Simulation summary

Q: What does r2SCAN+rVV10 give for a T-phase (P42/nmc) ZrO$_2$ (112) film with 8 layers of metal ions and vacuum on both sides (indexed to lattice parameters 3.6, 3.6 and 5.2 Å, peroxo groups on both faces, from 1 added O per 37 Å² cell on each) (remark: not checked against measurements)?
A: The mean bond distance from surface O to its 2 nearest-neighbor cations is 2.03 Å, the average Bader charge of surface O_2c is -1.25 e, the mean bond distance from surface O to its 3 nearest-neighbor cations is 2.11 Å, the average Bader charge of surface O_3c is -1.31 e, the mean bond length of peroxide O bound to 2 cations (at the surface) is 2.22 Å and the mean Bader charge of peroxide O bound to 2 cations (at the surface) is -0.69 e.

Q: What does r2SCAN+rVV10 give for an unsupported (010) nanosheet comprising 6 cationic layers of m-Hf$_{0.5}$Zr$_{0.5}$O$_2$ (P21/c) (alternating Hf and Zr planes, 1×2 supercell, clean surfaces) (remark: not checked against measurements)?
A: The mean bond distance from surface O to its 2 nearest-neighbor cations is 1.98 Å, the average Bader charge of surface O_2c is -1.24 e, the mean bond distance from surface O to its 4 nearest-neighbor cations is 2.23 Å and the average Bader charge of surface O_4c is -1.37 e.

Task: estimate the r2SCAN+rVV10 result for a freestanding HfO$_2$ membrane with (011) faces and 10 cation layers, derived from the polar oIII polymorph (Pca2_1) (polar axis [001], no adsorbates) (remark: not checked against measurements; it may have no barrier to the lower form; only metastable).
Answer: mean M–(μ_2-O) bond distance on the face with positive bound charge 2.00 Å, mean Bader charge of 2-coordinate oxygen at the positively polarised face -1.29 e, mean M–(μ_3-O) bond distance on the face with positive bound charge 2.13 Å and mean Bader charge of 3-coordinate oxygen at the positively polarised face -1.32 e